{"compound": "ZnO (zinc monoxide)", "system": "Mo substituting for Zn, total magnetization (μB): 0 for q = +4, 1 for q = +3", "method": "r2SCAN meta-GGA", "remark": "an unsure charge correction; one charge would lose its carrier to a band; such values missed their lab check", "energy released on relaxing charge state +4 from the equilibrium geometry of charge state +3 to its own [eV]": 0.82, "electron–phonon coupling strength (Huang–Rhys factor) in charge state +4, from the geometry of charge state +3": 29, "1D effective phonon energy ħΩ, charge +4, +4/+3 CCD [meV]": 24, "energy released on relaxing charge state +3 from the equilibrium geometry of charge state +4 to its own [eV]": 0.94, "electron–phonon coupling strength (Huang–Rhys factor) in charge state +3, from the geometry of charge state +4": 32, "1D effective phonon energy ħΩ, charge +3, +4/+3 CCD [meV]": 25}
{"compound": "monoclinic zirconium(IV) oxide", "space_group": "P21/c, #14", "system": "La–Cl defect pair (La_Zr–Cl_O), charge state 0, at the O site coordinated by 3 Zr at 2.05–2.16 Å", "method": "r2SCAN meta-GGA", "remark": "such values missed their lab check, which had only other elements", "initial-state Zr 3d core-level binding energy shift relative to the pristine crystal for an atom 2.8 Å from the defect center [eV]": 0.00, "initial-state Zr 3d core-level binding energy shift relative to the pristine crystal for an atom 2.9 Å from the defect center [eV]": 0.09, "initial-state Zr 3d core-level binding energy shift relative to the pristine crystal for an atom 4.2 Å from the defect center [eV]": 0.04, "initial-state Zr 3d core-level binding energy shift relative to the pristine crystal for an atom 5.7 Å from the defect center [eV]": -0.18}
{"compound": "Ge dangling bond (backed by two Si and one Ge) with added OH near the interface of SiO2 on relaxed Si0.5Ge0.5(001)", "system": "in the Si0.5Ge0.5, 0.9 Å away from interface 1", "method": "HSE06 hybrid DFT", "remark": "one site in one model", "net magnetic moment (spin only) in charge state 0 [μB]": 0.00}
{"compound": "Ti2CN", "space_group": "I41/amd", "system": "Ni migration by the vacancy mechanism, an ordered alloy, on Ti's site, paired with a vacancy of Ti", "method": "r2SCAN meta-GGA", "remark": "not checked against measurements", "vacancy–solute binding energy, positive for attraction [eV]": 0.05}
{"compound": "reaction SiH3CH3* → CH3* + SiH3* on Si-terminated Mo3Si(110) whose surface already holds 3.7 PF3 per nm²", "system": "simulation cell of 1.35 nm² in the surface plane", "method": "r2SCAN+rVV10//rev-vdW-DF2", "remark": "the same calculation in rev-vdW-DF2 missed its lab check on clean surfaces' barriers; the layer rearranges into a higher form than its reference, and a lower one may exist", "activation barrier relative to the adsorbed reactant [eV]": 1.16, "E_TS − E(separately adsorbed products) [eV]": 0.78, "saddle-point energy with respect to the gaseous reactant [eV]": 0.05, "difference in gas-referenced transition-state energy between the covered and clean surfaces (covered − clean) [eV]": 0.71}
{"compound": "unmodified α-MoO3(010) surface", "system": "ligand transfer O* + TaF5 → O-TaF4* + F*, which hands F to a top Mo atom (originally bonded to 6 O), lateral cell area of 1.29 nm²", "method": "r2SCAN+rVV10", "remark": "the slab may be too thin", "ZPE correction to E_ads before reaction [eV]": 0.03}
{"compound": "cubic C (carbon)", "space_group": "Fd-3m, #227", "system": "substitutional Zr, charge -1, spin 1/2, about D2d symmetry, nucleus: C with 4 C at 1.54 to 1.55 Å, 4.37 Å from the atom with the most spin, mean of 8 alike", "method": "DD-PBE0 on HSE06 geometries", "¹³C Fermi contact term a [MHz]": 7.53, "dipolar ¹³C hyperfine coupling constant T (A∥ = a_iso + 2T) [MHz]": 0.40, "N↑ − N↓ in the atom's Voronoi cell [electrons]": 0.004}
{"compound": "non-crystalline Ga-Zn oxide of metal composition Ga:Zn = 1:2", "system": "O atom (bonded to 2 Ga and 1 Zn; 3.31 Å from the defect) at interstitial H (charge +1; as a hydroxyl; nearest metals Ga at 2.5 Å, Zn at 2.6 Å, Zn at 2.7 Å, Ga at 2.8 Å and Zn at 3.0 Å)", "method": "HSE06 on r2SCAN geometries", "remark": "such values missed their lab check; a learned potential made the glass; includes a lasting rearrangement of the glass; the sign means little, as η is near 1", "¹⁷O quadrupole coupling C_Q (eQV_zz/h) [MHz]": -5.37}
{"compound": "Y_1 on clean MgO(100)", "method": "transition-state theory on rev-vdW-DF2 with r2SCAN+rVV10's prefactor", "remark": "the same calculation in r2SCAN+rVV10 missed its lab check on barriers; the program warned about an electronic state", "per-path rate constant for hopping in the lowest-barrier direction at 25 °C [s⁻¹]": 1.4, "per-path rate constant for hopping in the lowest-barrier direction at 100 °C [s⁻¹]": 360, "per-path rate constant for hopping in the lowest-barrier direction at 250 °C [s⁻¹]": 210000, "per-path rate constant for hopping in the lowest-barrier direction at 400 °C [s⁻¹]": 7.2e+06}
{"compound": "non-crystalline In-Ga oxide of metal composition In:Ga = 2:1", "system": "O atom (bonded to 2 In and 2 Ga; 2.90 Å from the defect) at an O vacancy holding one H (charge -1; as H on metal; the missing O was bonded to 1 In and 2 Ga; nearest metals Ga at 1.7 Å, Ga at 1.9 Å, In at 1.9 Å, In at 3.2 Å and In at 3.3 Å)", "method": "HSE06 on r2SCAN geometries", "remark": "such values missed their lab check; a learned potential made the glass; it may ionize in a larger cell; metals trap two of the electrons, and in HSE06 such forms are almost never as stable as charge +1", "¹⁷O quadrupole coupling C_Q (eQV_zz/h) [MHz]": -2.61}
{"compound": "V_O–2H complex near the interface of m-HfO2(001) on a-SiO2", "system": "located in the monoclinic-phase HfO2, 5.9 Å off interface #1", "method": "TASK", "remark": "one site in one model; the passivant doesn't stay bonded at the defect; its depth differs with its charge; the same calculation in HSE06 missed its lab check", "+4/+2 transition energy with respect to the valence-band top of monoclinic HfO2 [eV]": 1.06}
{"compound": "monoclinic hafnium(IV) oxide", "space_group": "P21/c, #14", "system": "vacancy–Nb defect pair (V_Hf–Nb_Hf), charge -3, atom: O with 2 Hf at 1.93 to 2.00 Å, 2.1 Å from the defect", "method": "r2SCAN ΔSCF", "remark": "such values missed their lab check", "oxygen 1s core-electron binding energy minus its value at the same site in the defect-free lattice [eV]": -1.62, "O 1s core-level binding energy shift relative to the average over O sites in the perfect crystal [eV]": -1.87, "O 1s initial-state CLS vs. the equivalent site in defect-free bulk [eV]": -1.49, "final-state contribution to the O 1s core-level shift relative to the same site in the perfect crystal [eV]": -0.13}
{"compound": "AlOF in amorphous form", "system": "ligand transfer F* + Zn(CH3)2 → CH3* + ZnF(CH3), which hands CH3 to a top Al atom (originally bonded to 4 F and 2 O), lateral cell area of 1.39 nm²", "method": "rev-vdW-DF2//r2SCAN+rVV10", "remark": "r2SCAN+rVV10 missed its lab check on barriers; a higher saddle may lie on the way; a lower path may exist; a more strongly bound state lies off this path; one site of one small amorphous model; the barrier may be largely the molecule's release from another site; the starting site has a lower form", "maximum energy climb along the path through desorption, from any state to a later one [eV]": 1.56}
{"compound": "reaction intermediate of TaF5 + Ga(CH3)3 → Ta(CH3)F4 + Ga(CH3)2F (ligand exchange, gas phase)", "system": "spin singlet, original and newly formed bonds coexisting", "method": "ωB97X-D3(BJ)", "Ga-F internuclear distance for the bond formed in going from reactants to products [Å]": 2.02, "Mayer bond index of the Ga-F bond that the reaction creates": 0.34}
{"compound": "interstitial oxygen in amorphous gallium zinc oxide (Ga:Zn = 1:5)", "method": "DD-PBE0", "remark": "a learned potential made the glass; not checked against measurements; it may sooner change its charge at most sites; a lower hop is often missed", "standard deviation over sites of the lowest single-hop barrier (charge 0, the O-O bond passes to another pair of O) [eV]": 0.32}
{"compound": "monoclinic Hf0.75Zr0.25O2, space group P21/c, doped with gadolinium (6.25% of cation sites) and containing 1.56% compensating oxygen vacancies", "system": "stress-free, Hf23Zr7Gd2O63 SQS supercell, one configuration", "method": "DFT (PBEsol)", "remark": "not checked against measurements", "pseudocubic short-axis length [Å]": 5.143, "pseudocubic lattice parameter b_pc, with a_pc ≤ b_pc ≤ c_pc [Å]": 5.195, "maximum pseudocubic lattice parameter [Å]": 5.308}